Calculated properties

Calculations on h-boron nitride (space group No. 194) ((0001) in-plane biaxial strain of -1.2%) with r2SCAN+rVV10 yield a unit cell dimension a of 2.472 Å, a cell length c of 6.462 Å, a density ρ of 2.409 g cm⁻³, a ⟨d_NN⟩ of 1.427 Å, a shortest N nearest-neighbour distance of 1.427 Å and a maximum distance from N to its first-shell neighbors of 1.427 Å. In experiments on unstrained BN (hexagonal (h-BN), P63/mmc), a = 2.504, c = 6.66 Å. In experiments on unstrained BN (hexagonal, P63/mmc), the density is 2.25 g/cm³ (theoretical).
Calculations on triclinic IBrCl₂ (space group No. 2) (4 GPa) with DD-r2SCANH yield a theoretical lowest direct bandgap of 2.773 eV.
Calculations on SrIn2 (space group Imma) with DFT-PBEsol (remark: doubtful) yield a Drude plasma energy ħω_p averaged over directions of 3.197 eV.
With DFT-PBEsol, we obtain for Sc2AuO2 (space group I4/mmm) a density of states N(E) averaged over approximately E_F ± 0.2 eV of 0.164 states/eV per atom, an isotropic shear modulus μ (Hill approximation) of 48.14 GPa, an isotropic Young's modulus in the Voigt–Reuss–Hill (VRH) scheme of 126.5 GPa, a C11 of 198.0 GPa, a C12 of 110.8 GPa and a C13 of 62.97 GPa.
Calculations on tetragonal Ni₂RhMgC (space group No. 123) (same cell size and shape as MgCoNi₂C) with AM05 yield a theoretical band-gap energy of 0.0 eV.
With DFT (LDA), we obtain for orthorhombic Ga₄N₂AsSb (space group No. 25) a density of states N(E) averaged over approximately E_F ± 0.2 eV of 0.192 states/eV per atom.
With DFT-r2SCAN, we obtain for hexagonal vanadium metal (space group No. 191) a density ρ of 6.297 g cm⁻³, a ⟨d_NN⟩ of 2.368 Å, a unit cell dimension a of 4.433 Å, a cell length c of 2.368 Å and an average V-site bond length (first coordination sphere) of 2.701 Å. Experiment gives V (Im-3m) a density of 5.98 g/cm³ (single crystal, 298 K, X-ray diffraction).
Calculations on SiSn (space group I213) with TM yield a theoretical band-gap energy of 0.0 eV.
With MS2, we obtain for rhombohedral SnSi₇ (space group No. 146) ((0001) in-plane biaxial strain of +1.5%) a volume of 20 Å³ per atom.
With DFT (LDA), we obtain for Ga2BP3 (space group P3m1) (on the lattice of Ga2BAs3) a theoretical lowest direct bandgap of 0.705 eV.
With DFT-PBEsol, we obtain for rhombohedral BiZn₂S (space group No. 166) a C13 of 47.32 GPa, a C33 of 106.5 GPa, a C44 of 25.00 GPa, a polycrystalline Poisson's ratio ν (Hill average) of 0.328, a polycrystalline P-wave velocity of 3.676 km s⁻¹ and a transverse acoustic velocity v_T in polycrystalline form of 1.859 km s⁻¹.
With DFT-HSE06, we obtain for tetragonal PdCoNb₄Ti₆ (space group No. 139) a theoretical band-gap energy of 0.0 eV.
With DFT-HSE06, we obtain for orthorhombic lutetium orthotantalate (space group No. 36) (same cell size and shape as LaTaO₄) a theoretical band-gap energy of 5.0 eV.
With DFT-PBEsol, we obtain for orthorhombic Al₃NP₂ (space group No. 44) (remark: doubtful: the gap is so narrow that the bands may be inverted) a harmonic average of the effective mass of holes over crystal directions of 0.498 m_0.
With PBEsol+D3, we obtain for tetragonal GaCu₂BS₄ (space group No. 82) (remark: doubtful: it includes the strain energy of another functional's geometry) an E_f of -0.6 eV atom⁻¹.
Calculations on tetragonal AlSc₄Mg₃ (space group No. 123) with DFT-r2SCAN yield an e-ph resistivity at room temperature (I ∥ ab) of 36.11 μΩ·cm, a c-axis electron-phonon resistivity at room temperature of 52.53 μΩ·cm, an EPC constant λ of 0.329 and an electron mean free path at room temperature of 4.650 nm.